Q: What does PBEsol with a finer k-mesh on r²SCAN+rVV10 geometries give for a zero-bias MIM junction of FE ZrO$_2$(001) (Pca2_1) with Mo(110) on both sides (8 cation planes thick, bcc Mo strained to fit the film, abrupt single-domain model, polarization counted from cubic fluorite, with 1/2 O added and 1/2 H added for each outermost cation at its top interface, polarized away from the top interface) (remark: not checked against measurements; includes any change in the interface's reconstruction)?
A: The interfacial OH formation energy relative to the stoichiometric interface, with O$_2$ and H$_2$ at 0 K and no corrections is -4.37 eV per OH added.

Task: estimate the spin-polarized r²SCAN+rVV10 on geometries relaxed without spin result for a shorted capacitor of polar (Pca21) ZrO2 (001) between Ti-ended TiN(111) electrodes (8 cation planes thick, rock-salt TiN strained to fit the film, abrupt single-domain model, polarization counted from cubic fluorite, with 1/2 O added and 1/2 H added for each outermost cation at its top interface, polarized away from the top interface) (remark: not checked against measurements; includes any change in the interface's reconstruction).
Answer: interfacial OH formation energy relative to the stoichiometric interface, with O$_2$ and H$_2$ at 0 K and no corrections -5.93 eV per OH added